## gallium(II) sulfide (GaS) in P6<sub>3</sub>mc, no. 186, freestanding sheet, 2-layer
r2SCAN+D3(BJ) results
electron affinity (EA): 3.75 eV

## Sn<sub>2</sub>Sb<sub>2</sub>Se<sub>5</sub> in Cm, no. 8
DFT-PBEsol results
a: 12.98 Å
unit cell dimension b: 5.822 Å
lattice parameter c: 9.193 Å
mass per unit volume: 5.898 g cm⁻³
avg. NN distance r<sub>NN</sub>: 2.775 Å
average distance between Sb and its 6 nearest neighbours: 2.881 Å

## ZrW<sub>2</sub>TiC<sub>4</sub> in C2/m, no. 12
DFT-PBE results
cell volume per atom: 11.0 A^3/atom

## (010) VGeO<sub>4</sub> surface in Cmmm, no. 65, 9.7 Å thick film
DFT-PBE results
workfunction: 5.42 eV